Simulation summary

HISS gives ZnGeN2 (space group I-42d) a theoretical HISS band gap of 3.87 eV and a theoretical excess of the smallest direct bandgap over the fundamental bandgap at the HISS level of 0.00 eV. Experimentally, ZnGeN2 (Pna21) has a band gap of 3.2 eV.
r2SCAN+rVV10 gives monoclinic InAsTe3 (space group C2/m, No. 12) a modulus of elasticity in shear of 13 GPa and an elastic modulus (E) of 34 GPa.
hybrid DFT (HSE06) gives Y2Ni2O7 (space group Fd-3m) a HSE06-calculated position of the strongest infrared absorption line of 562 1/cm, a HSE06 IIR of the most intense line of 5271 km/mol per formula unit, a HSE06 total integrated infrared absorption intensity per unit volume of 87.47 km/mol per Å³, a HSE06 IR intensity ratio I_max/ΣI of 52 % and a frequency of the highest optical mode at Γ calculated with the HSE06 hybrid functional, neglecting LO–TO splitting of 661 1/cm.
DFT (r2SCAN) predicts that the (102) monoclinic MnFeSi2 surface (space group P2_1, No. 4) has a surface energy γ of 1.86 J/m2.
r2SCAN+rVV10 gives tetragonal ordered YSe0.75S0.25 (space group I4/mmm, No. 139) a ΔEf of -2.09 eV atom⁻¹.
DFT (r2SCAN) predicts that the (221) cubic ordered Ta0.75Nb0.25 surface (space group Pm-3n, No. 223) has a surface energy γ of 2.59 J/m2.
r2SCAN with independent particles and HSE06's gap gives Y3Zr9Pt9Au3Sb16 (space group P1) a difference in optical absorption threshold between polarizations of 0.04 eV, an IPA optical dielectric constant of 24.04, a photovoltaic efficiency limit for an absorber thickness of 30 nm of 17.4 % and an α(589 nm) of 66.20 per μm.
DFT (r2SCAN) gives the (100) orthorhombic ordered Be2Ge0.5Si0.5 surface (space group Cmmm, No. 65) (remark: perhaps lowered by a distortion) a surface energy γ of 0.49 J/m2.